Within r²SCAN, a hydrogen interstitial defect complexed with interstitial oxygen in baddeleyite-type hafnium oxide (spin-polarized, total moment 1 μB at charge state 0 and 0 μB at charge state -1) (remark: one charge is never the lowest (negative U); such energies were too low in their lab check) is found to have a vertical emission energy if radiative (electron capture at charge 0) of 2.06 eV. Substitutional bismuth complexed with interstitial silicon in silicon (total magnetic moment 1 μB for q = +2 and 0 μB for q = +1, metastable configuration at q = +2) was studied in DD-r2SCAN (remark: one charge is never the lowest (negative U); the pair isn't bound at some charges; such values missed their lab check), where its vertical emission energy if radiative (electron capture at charge +2) equals 0.54 eV and its vertical photoionization energy (hole release from charge +2) equals 0.60 eV. Within DD-r2SCAN, Zr on Ga's site in zinc-blende GaP [F-43m] (net spin 1 μB at charge 0 and 2 μB at charge -1) (remark: such values missed their lab check) is found to have a vertical emission energy if radiative (electron capture at charge 0) of 0.33 eV, a vertical photoionization energy (electron release from charge -1) of 0.47 eV, a vertical emission energy if radiative (hole capture at charge -1) of 1.88 eV and a vertical photoionization energy (hole release from charge 0) of 2.03 eV. Within DD-r2SCAN, substitutional germanium on the silicon site complexed with a carbon vacancy in 4H-silicon carbide (hexagonal Si site plus cubic (k) C site, M(q = +1) = 1 μ_B, M(q = 0) = 0 μ_B) (remark: a lower electronic state was found; such values missed their lab check) is found to have a vertical emission energy if radiative (electron capture at charge +1) of 0.91 eV, a vertical photoionization energy (electron release from charge 0) of 2.27 eV, a vertical emission energy if radiative (hole capture at charge 0) of 1.23 eV and a vertical photoionization energy (hole release from charge +1) of 2.60 eV. Substitutional hafnium on the indium site complexed with substitutional tungsten on the indium site in IGZO [P2/m] (ordered cations, on the In site with 6 O neighbours (mean 2.19 Å) and the In site with 6 O neighbours (mean 2.19 Å), spin 1 μB at q = +3 and 2 μB at q = +2, metastable configuration at q = +3) was studied in HISS (remark: the pair isn't bound at some charges; such values missed their lab check), where its vertical emission energy if radiative (electron capture at charge +3) equals 0.28 eV, its vertical photoionization energy (electron release from charge +2) equals 2.36 eV, its vertical emission energy if radiative (hole capture at charge +2) equals 1.69 eV and its vertical photoionization energy (hole release from charge +3) equals 3.76 eV. Within DD-r2SCAN, substitutional oxygen on the nitrogen site complexed with a nitrogen vacancy in β-silicon nitride [P6$_{3}$/m] (at N sites with 3 Si neighbors (average 1.73 Å) and 3 Si neighbors (average 1.74 Å), spin moment 0 μB in the -2 charge state and 1 μB in the -3 charge state) (remark: such values missed their lab check) is found to have a vertical emission energy if radiative (electron capture at charge -2) of 0.32 eV, a vertical photoionization energy (electron release from charge -3) of 2.38 eV, a vertical emission energy if radiative (hole capture at charge -3) of 4.57 eV and a vertical photoionization energy (hole release from charge -2) of 6.63 eV. Within r²SCAN, substitutional vanadium on the yttrium site in cubic yttrium oxide (yttrium site having 6 oxygen neighbours, mean distance 2.28 Å, excess of spin-up over spin-down worth 2 μB at charge 0 and 3 μB at charge -1) (remark: such energies were too low in their lab check) is found to have a vertical emission energy if radiative (electron capture at charge 0) of 0.09 eV and a vertical photoionization energy (electron release from charge -1) of 2.40 eV. Within HISS, substitutional tungsten on the aluminum site in α-alumina (spin-polarized, total moment 0 μB at charge state +3 and 1 μB at charge state +2) (remark: a lower state was found; such values missed their lab check) is found to have a vertical emission energy if radiative (electron capture at charge +3) of 5.43 eV, a vertical photoionization energy (electron release from charge +2) of 8.07 eV, a vertical emission energy if radiative (hole capture at charge +2) of 1.38 eV and a vertical photoionization energy (hole release from charge +3) of 4.01 eV.